Computed values

Experimentally, K2CdSnS4 (monoclinic) at ambient pressure has a density of 3.209 g/cm³ (calculated from lattice parameters, X-ray). Within r²SCAN, K2CdSnS4 in I-4 (at 0.5 GPa) is found to have a lattice constant a of 7.296 Å, a c of 8.478 Å, a density of 3.220 g/cm³, an average distance from each atom to its closest neighbor of 2.614 Å, a shortest Cd–neighbor distance in the first coordination shell of 2.532 Å and a longest Cd–X distance (X = first-shell neighbor) of 2.532 Å.
trigonal CaSn2 in P-3m1 (+1.5% uniaxial deformation along [11-20]) was studied in r²SCAN, where its lattice constant a equals 4.475 Å, its c equals 5.212 Å, its density equals 5.041 g/cm³, its average distance from each atom to its closest neighbor equals 3.009 Å, its shortest Ca–neighbor distance in the first coordination shell equals 3.249 Å and its longest Ca–X distance (X = first-shell neighbor) equals 3.259 Å.
orthorhombic NaIn2I3 in Immm (biaxially strained by -3% in the (010) plane) was studied in r²SCAN, where its lattice constant a equals 4.581 Å, its unit-cell parameter b equals 6.912 Å, its c equals 14.31 Å, its density equals 4.642 g/cm³, its average distance from each atom to its closest neighbor equals 3.236 Å and its shortest Na–neighbor distance in the first coordination shell equals 3.136 Å.
Within r²SCAN, monoclinic K2CaCl4 in C2/m is found to have a lattice constant a of 13.37 Å, a unit-cell parameter b of 4.072 Å, a c of 8.493 Å, a density of 2.140 g/cm³, an average distance from each atom to its closest neighbor of 2.854 Å and an angle between the a and c axes of the conventional cell of 119.2 °.
monoclinic ordered Ca2SiSe3.5S0.5 in Pm (biaxially strained by +1.6% in the (100) plane) was studied in r²SCAN, where its lattice constant a equals 6.165 Å, its unit-cell parameter b equals 10.07 Å, its c equals 6.336 Å, its density equals 3.634 g/cm³, its average distance from each atom to its closest neighbor equals 2.420 Å and its shortest Se–neighbor distance in the first coordination shell equals 2.271 Å.
Within HSE, monoclinic LiLu2RuO6 in P21/c (-0.8% uniaxial deformation along [010]) is found to have a lattice constant a of 5.203 Å, a unit-cell parameter b of 5.525 Å, a c of 9.107 Å, a density of 8.404 g/cm³, an average distance from each atom to its closest neighbor of 1.997 Å and a shortest Lu–neighbor distance in the first coordination shell of 2.183 Å.
orthorhombic ordered LaNiAs0.5P0.5 in Amm2 was studied in r²SCAN, where its lattice constant a equals 8.260 Å, its unit-cell parameter b equals 4.085 Å, its c equals 7.064 Å, its density equals 6.983 g/cm³, its average distance from each atom to its closest neighbor equals 2.603 Å and its average distance between P and its 3 nearest neighbours equals 2.356 Å.
Measurements on unstrained BeO (rutile, P42/mnm) find a density of 2.69 g/cm³ (high-temperature form, above about 2050 C). Measurements on unstrained BeO (β, P42/mnm) find a = 4.75, c = 2.74 Å. Within r²SCAN, BeO in P42/mnm (-1.2% biaxial strain in the (001) plane) is found to have a lattice constant a of 4.557 Å, a c of 2.701 Å, a density of 2.962 g/cm³, an average distance from each atom to its closest neighbor of 1.610 Å, a shortest O–neighbor distance in the first coordination shell of 1.610 Å and a longest O–X distance (X = first-shell neighbor) of 1.661 Å.